Computed values

Calculations on the (11-20) surface of ZnInAsTe (R3m) (4.3 Å film) with hybrid DFT (HSE06) yield a calculated direct gap E_g,dir of 2.535 eV. Calculations on tetragonal CaRh2Al2 (No. 127) with PBEsol+DMFT yield a largest long-lived d-shell local moment in the paramagnetic state of 0.000 μ_B, a largest instantaneous d-electron local moment of 1.086 μ_B and a mass enhancement m*/m of 1.044. Calculations on tetragonal Y5Bi4Se (No. 87) with DFT-PBEsol (remark: without LO-TO splitting) yield an ω_max(Γ) of 166 cm-1. With DFT-PBEsol, we obtain for L10 NiFe (P4/mmm) a cell parameter a of 2.469 Å, a unit cell dimension c of 3.535 Å, a crystal density of 8.829 g/cm3, a mean distance to the closest neighbouring atom of 2.469 Å and an average distance between Fe and its 12 nearest neighbours of 2.479 Å. As measured, it has a = 2.533, c = 3.582 Å (tetrataenite, X-ray diffraction). As measured, NiFe (tetrataenite, P4/mmm) has a density of 8.275 g/cm³ (calculated from cell). Calculations on a Fe-for-S substitution (site 1 of 3) in monoclinic zirconium trisulfide (ZrS3) (No. 11) (4.17% Fe doping) with r2SCAN+rVV10 yield a total spin magnetic moment of the cell of 2 μ_B and a maximum local spin moment of 2.583 μ_B. With hybrid DFT (HSE06), we obtain for orthorhombic Hf6CoPd2 (No. 38) a DOS within ~0.2 eV of E_F of 0.798 states/eV per atom. With DFT-PBEsol, we obtain for the (100) facet of monoclinic Fe8Al2Si (No. 12) (slab thickness = 10.0 Å) a mean distance to the closest neighbouring atom of 2.382 Å, a z_max − z_min of the slab's atomic positions of 9.723 Å and a shortest interatomic distance of 2.347 Å. Calculations on the (001) facet of triclinic copper(II) tantalate (CuTa2O6) (No. 2) (slab thickness = 11.9 Å) with HSE12s (remark: not the ground state) yield a calculated energy band gap of 5.07 eV. Experiment gives bulk CuTa2O6 (phase not stated) a band gap of 2.4 eV.